## NbFe2 [#227], opposite spins on successive (001) layers
LAK results
DOS within ~0.2 eV of EF: 0.660 states/eV per atom
largest atomic spin magnetic moment: 2.080 Bohr magnetons

## La2AgGa [#225], at the lattice parameters of La2AgSi
WC results
DOS within ~0.2 eV of EF: 1.115 states/eV per atom
average vF: 2.786 10⁵ m/s